First-principles data

Crystal  Symmetry  Case  Method  Remark  Surface energy [J/m2]  experimental value
CuFe3  #221  (221) facet  r2SCAN  -  2.3  -
Co4FeNi4  #139  (100) facet  r2SCAN  -  2.5  -
Ge3IrLa2  #191  (11-21) facet  r2SCAN  -  1.1  -
beta-P2Zn  #14  (10-1) facet  r2SCAN  -  0.8  -
rhombohedral GeTe  -  (01-12) facet  r2SCAN+rVV10  -  0.4  -
rock salt PbPo  -  (211) facet  r2SCAN+rVV10  -  0.5  -
wurtzite HgS  P63mc  (10-12) surface  PBEsol  -  0.3  -
stishovite (O2Si)  -  (210) facet  r2SCAN  -  1.7  O2Si (amorphous): mean surface energy = 0.259 J/m² (296 K, surface in air, HF solution calorimetry)
Fe5Ni7  #123  (112) facet  r2SCAN  -  2.5  -
theta-Ni2Si  #194  (11-20) facet, no spin  r2SCAN  -  1.8  -
In2TeSe  P-6m2  (11-24) surface  r2SCAN+rVV10  -  0.6  -
cubic BAs  F-43m  (110) surface  PBEsol  -  1.7  -
Au2Rb6Se  #166  (01-18) facet  r2SCAN+rVV10  -  0.2  -
Pt3Ta  #59  (100) facet  r2SCAN  -  2.0  -
rhombohedral perovskite CuLaO3  -  (11-20) facet  r2SCAN+U  -  1.2  -
AuInI4  I-4  (110) surface  r2SCAN+rVV10  -  0.2  -
AlFe3Ho2  #166  (01-15) facet  r2SCAN  -  1.6  -
half-Heusler NiPbZr  -  (331) facet, no spin  r2SCAN  may be polar  1.9  -
ordered Cd0.6Zn0.4Te0.2Se0.8  #1  (322) facet  r2SCAN+rVV10  -  0.5  -
CuGa4Mn5  #123  (102) facet  r2SCAN  -  1.4  -
Ti5Sn  Cmmm  (001) surface  r2SCAN  -  1.8  -
POBr2F  P21/c  (111) surface  r2SCAN+rVV10  perhaps lowered by a distortion  0.1  -
HfNTiZn  #63  (130) facet  r2SCAN  -  1.8  -
chalcopyrite-type GeP2Zn  -  (102) facet  r2SCAN+rVV10  -  1.1  -